MnP-type PdSi(010) with 14.6 O atoms per nm², deposited at random and annealed, mean of 2 samples, 137 Å² surface cell; r2SCAN (remark: not checked against measurements); k∥-conserving fraction of electron reflection: 0.43; probability of electron reflection into another band: 0.59
reaction Ru(acac)3* → Ru(CH3C(O)CHC(CH2)O)(acac)2* + H* on Ru(0001) precovered with 5.0 O per nm², 1.59 nm² cell, acac: acetylacetonate; harmonic transition-state theory on optB88-vdW//rev-vdW-DF2 (remark: the same calculation in rev-vdW-DF2 missed its lab check on clean surfaces' barriers; any barrier to entering the layer is left out; may be too fast, as any rise to the separated fragments isn't counted); log10 of the reactive sticking coefficient at 300 °C, neglecting site blocking by the layer: 0.0
Si(100)-p(2×2) + 0.8 HCl/nm², adsorbed on the bare buckled-dimer surface, removal of one surface atom as SiCl(g), 1.18 nm² cell; HSE06//r²SCAN+rVV10 (remark: not checked against measurements; an upper bound); E_rem, lowest value among the sites found, any ligands sourced from the surface: 6.25 eV
cubic HfN in No. 225, Mo_i; RPBE on r²SCAN geometries (remark: not checked against measurements); E_sol(Mo) vs. bulk Mo: 10.01 eV
gas-phase reaction RhCl(PF3)2 + N2H4 → Rh(NH2NH)(PF3)2 + HCl; r²SCAN-D4//ωB97X-D3(BJ) (remark: the same calculation in ωB97M-V missed its lab check on activation energies); relative enthalpy ΔH of the singlet TS in step 1 of 2 at 298 K (separated reactants as zero): -64.4 kJ/mol
Zn/Zr co-substituted wurtzite GaN with cation-site fractions of 16.7% Zn and 16.7% Zr, (0001) film at 0% biaxial strain, one quasi-random Ga32Zn8Zr8N48 cell; PBEsol (remark: not checked against measurements); a lattice parameter: 3.268 Å; unit-cell parameter c: 5.217 Å
first intermediate in the aqueous cleavage of the Si-H bond of Si(SiH3)(NH2)(OH)-H (a cluster model of silicon with nitrogen) by HF2⁻, 3 further explicit waters, etchant at 1 mol/L, associative path; at this point: adduct; B3LYP-D4/C-PCM; silicon–hydrogen separation along the bond to the leaving group: 1.485 Å; d(Si–F) of the new bond: 1.745 Å; angle between the newly formed bond and the leaving-group bond: 92 degrees
Heusler ScNi2Sn in No. 225, r2SCAN structure; HSE06; ρ₀λ product (constant mean free path approximation): 12.9 ×10⁻¹⁶ Ω m²
cleavage of the Sn–O bond by aqueous HF2⁻ in the Sn(OH)3-OSn(OH)3 cluster model of SnO2, 3 further explicit waters, etchant at 1 mol/L, a path on which the metal first binds the new group; ωB97M-V/SMD//B3LYP-D4 (remark: this method missed its lab check; the metal has fewer neighbors than in many solids, so may react far more easily than its film; the metal may hold too few waters; ωB97M-V's barriers on metals are below measured ones; forms with a further bridge, which can be much lower, were left out); gas-phase electronic contribution to the activation free energy at 25 °C: 74.4 kJ/mol; implicit solvation term in ΔG‡ (25 °C): -23.3 kJ/mol; zero-point correction to the Gibbs free energy barrier at 25 °C: -5.2 kJ/mol; thermal enthalpy correction to ΔG‡ (excluding ZPE) at 25 °C: 1.2 kJ/mol; entropic component of the activation free energy (−TΔS, 25 °C): -3.2 kJ/mol
adlayer of hfac on Cu(111), 1.41 nm² cell, hfac: hexafluoroacetylacetonate; RPBE//rev-vdW-DF2 (remark: not checked against measurements); E_form per adsorbate (average), coverage 0.7 nm⁻², gas-phase references H2O, CH4, HF and H2: 12.20 eV; E_form per adsorbate (average), coverage 2.1 nm⁻², gas-phase references H2O, CH4, HF and H2: 12.20 eV; E_form per adsorbate (average), coverage 2.8 nm⁻², gas-phase references H2O, CH4, HF and H2: 12.42 eV; E_form per adsorbate (average), coverage 3.5 nm⁻², gas-phase references H2O, CH4, HF and H2: 13.04 eV
h-BN in P63/mmc, Br on N's site; G₀W₀@r²SCAN + r²SCAN+rVV10 relaxation energies (remark: the host's gap may be too narrow; not converged with the cell's size; not checked against measurements); E(+/0) - E_VBM: 2.41 eV; E(0/2-) - E_VBM: 5.22 eV
bare Co(0001) surface, F atom (bonded to Mo; F-Mo 1.83 Å; one of 2 alike) of intact adsorbed MoF6, coverage 1.19 per nm²; r²SCAN ΔSCF on r²SCAN+rVV10 geometries (remark: not checked against measurements; at best metastable, as a reacted form is lower); initial-state contribution to the F 1s core-level shift relative to F bonded to Mo in gas-phase MoF6, with the work function of the adsorbate-free surface added: -1.28 eV
CH2CH adsorbed on Rh(111); optB88-vdW//rev-vdW-DF2 (remark: the same calculation in rev-vdW-DF2 missed its lab check); formation energy referenced to gas-phase CH4 and H2: 1.63 eV
the gas-phase dissociation SiHF2Br⁻ → SiHFBr + F⁻; ωB97M-V//ωB97X-D3(BJ) (remark: not checked against measurements); reaction energy for dissociation at 0 K: 3.53 eV
H on O's site in a stack of monoclinic HfO2(010) between TiN(001) electrodes with 3.7 more O per nm², 2.0 Å from the electrode's outer plane at interface 1, at a site bonded to 2 Hf + 1 Ti, 9.4×10¹³ per cm²; HSE06 (remark: one site in one model; only its sign was checked against measurements); electron Schottky barrier shift (positive if the effective work function rises): -0.02 eV
(Y,Ge):HfO2, tetragonal P42/nmc, 12.5% Y plus 6.25% Ge cation-site substitution with compensating vacancies on 3.12% of O sites, stress-free, one quasi-random Hf26Y4Ge2O62 cell; r²SCAN+rVV10 (remark: not checked against measurements; the tetragonal cell is distorted, and is tetragonal only on average); shortest axis of the pseudocubic unit cell: 5.079 Å; intermediate axis length of the pseudocubic unit cell: 5.109 Å; largest of the three pseudocubic cell lengths: 5.123 Å
F on O's site in amorphous In-Ga-Zn oxide (In:Ga:Zn = 1:3:2); r2SCAN (remark: a learned potential made the glass; not checked against measurements; some of its traps are shallow in r2SCAN, and may ionise in a larger cell); standard deviation among sites of the thermodynamic charge transition level (+1/-1): 0.16 eV
transition state of the first step in aqueous-phase In-P cleavage of the InP model compound In(OH)2(H2O)-PH2 by H2O, 2 further explicit waters, in pure water, hydrolysis; at this point: H transfer; B3LYP-D4/C-PCM; indium–phosphorus separation along the bond to the leaving group: 2.539 Å; magnitude of the imaginary wavenumber: 1159 1/cm
adsorption system of AlCl3 on hydroxylated Y2O3(111) (bixbyite), 3.1 bridging OH nm^-2, coverage 0.52 per nm², intact; ωB97M-V//r²SCAN+rVV10 (remark: not checked against measurements; counts from the monomer, though the vapour can be largely dimers); adsorption energy, defined as E(adsorbate/surface) − E(surface) − E(free adsorbate): -4.16 eV
zinc-blende SiGe in No. 216, (B_Si–V_Ge) defect complex, an ordered alloy, net spin 0 μB at charge -1 and 1 μB at charge -2; DD-r²SCAN (remark: the same atoms are lower as another defect; the spin is unsure; the pair isn't bound at some charges); E(-/2-) - E_VBM: 0.93 eV; E_CBM - E(-/2-): 0.16 eV
monoclinic HfZrO4 in No. 7, (C_O–H_i) defect complex, polar orthorhombic phase, Hf and Zr in alternate (001) planes, charge 0, spin 1/2, on the O site with 2 Hf and 1 Zr at a mean 2.11 Å, about C1 symmetry, nucleus: O with 2 Zr at 2.03 to 2.14 Å and 1 Hf at 2.18 Å, 2.76 Å from the atom with the most spin; r²SCAN on HSE06 geometries (remark: this charge is never the stable one); oxygen-17 quadrupole coupling constant (QCC): 1.24 MHz; atomic spin population (Voronoi partitioning): 0.045 electrons
a-InGaZnO (In:Ga:Zn = 2:1:1), O atom (bonded to 2 In and 1 Zn at 1.96 to 2.07 Å), defect-free, quenched sample 2; LAK on r²SCAN geometries (remark: such values missed their lab check; a learned potential made the glass); ¹⁷O quadrupole coupling constant (C_Q): 4.81 MHz
a free-standing (110) film of 10 cation layers cut from rock salt (Fm-3m) AlN, bare; HSE06 on r²SCAN+rVV10 geometries (remark: not checked against measurements; the k-mesh can miss a band edge); mean IE of the two faces: 5.20 eV; mean of the top- and bottom-surface EAs: 2.79 eV; calculated bandgap (counting any surface states): 2.40 eV
asymmetric 46.8° grain boundary (1 -12 8)/(14 -3 2) (Σ19) in fcc Ir; r²SCAN + Landauer transport (remark: this method missed its lab check); AR: 0.510 fΩ m²; R̄ (incident from (1 -12 8) grain): 50.9 %; R̄ (incident from (14 -3 2) grain): 51.1 %; specific Landauer conductance (per unit area): 1.000 ×10¹⁵ S/m²
the aqueous cleavage of the Ga-N bond of Ga(OH)2(H2O)-NHGa(OH)2(H2O) (a cluster model of GaN) by HF2⁻, 3 further explicit waters, etchant at 1 mol/L, an alternative to the lowest path found, a path on which the metal first binds the new group; PBE0-D3(BJ)/SMD//B3LYP-D4 (remark: this method missed its lab check; the metal has fewer neighbors than in many solids, so may react far more easily than its film; the metal may hold too few waters; ωB97M-V's barriers on metals are below measured ones; forms with a further bridge, which can be much lower, were left out); Gibbs free energy of activation ΔG‡ at 25 °C for the greatest climb from the reactants or any previously reached minimum: 58.1 kJ/mol
a-InGaZnO (In:Ga:Zn = 1:2:1), O atom (neighbours Ga at 1.85 Å (which has 4 O), Ga at 1.86 Å (4 O), Ga at 1.88 Å (5 O); 2.97 Å from the defect) at an O vacancy holding one H (charge +1; as H on metal; the missing O was bonded to 3 Ga; nearest metals Ga at 1.9 Å, Ga at 2.3 Å, Ga at 2.3 Å, Zn at 2.5 Å and Ga at 3.4 Å); LAK on r²SCAN geometries (remark: such values missed their lab check; a learned potential made the glass); ¹⁷O quadrupole coupling constant (C_Q): 5.28 MHz; asymmetry parameter η of the electric field gradient tensor: 0.43
aqueous conversion of [Co(C5H10NO2S)(H2O)3]⁺ (octahedral, quartet, ligand bound by 1 amine N, 1 carboxyl O and 1 thioether S) to [Co(C5H10NO2S)(H2O)2]⁺ (square pyramidal, quartet, ligand bound by 1 amine N, 1 carboxyl O and 1 thioether S), balanced by liquid water; ligand, in any protonation state: L-methioninate; r²SCAN-D4/SMD//B3LYP-D4 with no outer waters (remark: not checked against measurements); standard free energy change ΔG° at 25 °C: 16.4 kJ/mol
H adatom on the mixed Co/Si-terminated CoSi(100) surface, 1.3 H atoms/nm², most stable site; r²SCAN+rVV10 on rescaled rev-vdW-DF2 geometries (remark: the same calculation in rev-vdW-DF2 missed its lab check on pure metals; the slab may have a lower magnetic state; the clean slab may be magnetic); adsorption energy of H relative to ½ H2(g) (negative = exothermic): -0.31 eV
SiO2-covered Si(001), O atom (bonded to 2 Si at 1.62 to 1.63 Å with an angle of 131°; 3.3 Å from the defect's centre; 3.0 Å into the amorphous SiO2 from the interface) at a Si dangling bond (backed by three Si, a model of the Pb1 centre) with added SH (charge 0; 0.4 Å into the amorphous SiO2 from the interface) in a stack; PBEsol ΔSCF on HSE06 geometries (remark: atoms' shifts narrowly missed their lab check; one small model of the interface); O 1s core-level shift relative to the same atom in the defect-free structure: 0.01 eV; initial-state contribution to the O 1s core-level shift relative to the same atom without the defect: 0.15 eV; screening part of the defect-induced O 1s core-level shift (same atom, with vs. without the defect): -0.14 eV
dissociative electron attachment to gas-phase InFBr2 yielding InBr2⁻ + F; B2GP-PLYP-D3(BJ)//ωB97X-D3(BJ) (remark: not checked against measurements); 0 K thermochemical threshold energy: 1.06 eV
the reaction CH3NH2* → CH3* + NH2* on Si-terminated tetragonal MoSi2(112); optB88-vdW//rev-vdW-DF2 (remark: not checked against measurements); ΔEr (each adsorbed species calculated separately): -1.24 eV
gas-phase dissociative ionization e⁻ + InHEt → InH + C2H5⁺ + 2 e⁻; r²SCAN-D4//ωB97X-D3(BJ) (remark: not checked against measurements); 0 K thermochemical threshold energy: 9.17 eV